First-principles data

Calculations on BaSm2O4 (Pnma, No. 62) with DFT-r2SCAN yield a shear modulus of 55.7 GPa, an E of 143 GPa, a Poisson's coefficient ν of 0.29, a density of 7.19 g/cm3, a hydrostatic bulk modulus of 110 GPa and an A_U of 0.15.